{"compound": "WHfCN", "space_group": "P3m1", "method": "PBEsol", "density of states within about 0.2 eV of the Fermi level [states/eV per atom]": 0.346, "mean Fermi velocity [10⁵ m/s]": 4.119}
{"compound": "AuNi4In3", "space_group": "P-6m2", "system": "at 5 GPa", "method": "r2SCAN", "density of states within about 0.2 eV of the Fermi level [states/eV per atom]": 0.597, "spin polarisation near the Fermi level [%]": -40.56, "largest spin moment on one atom [μB]": 0.856}
{"compound": "zirconium telluride (ZrTe₂)", "space_group": "P3̄m1", "method": "PBE+D3(BJ)", "density of states within about 0.2 eV of the Fermi level [states/eV per atom]": 0.338, "mean Fermi velocity [10⁵ m/s]": 5.355}
{"compound": "ordered Hf₀.₅Ti₀.₅Si₂", "space_group": "F222", "system": "under uniaxial strain of +2% in the [001] direction", "method": "PBE", "density of states within about 0.2 eV of the Fermi level [states/eV per atom]": 0.358, "energy relative to the unstrained cell [meV/atom]": 6.625, "uniaxial stress, positive in tension [GPa]": 6.760}
{"compound": "Nb-V-In compound NbV₂In", "space_group": "Ama2", "system": "-0.75% biaxial strain parallel to (001)", "method": "revTPSS", "density of states within about 0.2 eV of the Fermi level [states/eV per atom]": 1.199}
{"compound": "nickel silicide (NiSi)", "space_group": "Cmmm", "system": "cell parameters taken from TiSi", "method": "PBE", "density of states within about 0.2 eV of the Fermi level [states/eV per atom]": 0.831, "largest spin moment on one atom [μB]": 0.000}
{"compound": "niobium molybdenum nitride (NbMoN₂)", "space_group": "P3̄m1", "method": "LDA", "density of states within about 0.2 eV of the Fermi level [states/eV per atom]": 0.402, "mean Fermi velocity [10⁵ m/s]": 5.982}
{"compound": "Hf2Zr3N5", "space_group": "R-3m", "system": "-1.2% uniaxial strain along [1-100]", "method": "PBEsol", "density of states within about 0.2 eV of the Fermi level [states/eV per atom]": 0.330, "energy relative to the unstrained cell [meV/atom]": 1.830, "uniaxial stress, positive in tension [GPa]": -4.165}
{"compound": "Ba-Zr-Al compound BaZrAl₈", "space_group": "C2/m", "method": "PBEsol", "density of states within about 0.2 eV of the Fermi level [states/eV per atom]": 0.397}
{"compound": "rock-salt AgF", "system": "under uniaxial strain of -2.4% in the [001] direction", "method": "PBEsol", "remark": "doubtful", "density of states within about 0.2 eV of the Fermi level [states/eV per atom]": 0.228}
{"compound": "TiSi₂C₂Sn", "space_group": "P3m1", "system": "P = 8 GPa", "method": "PBEsol", "density of states within about 0.2 eV of the Fermi level [states/eV per atom]": 0.425, "largest spin moment on one atom [μB]": 0.154}
{"compound": "Nb-Mo-Co compound NbMoCo₆", "space_group": "P6̄m2", "method": "PBE", "remark": "doubtful: the average over energy may be far from the value at the Fermi level itself, and can even change the other way", "density of states within about 0.2 eV of the Fermi level [states/eV per atom]": 0.816}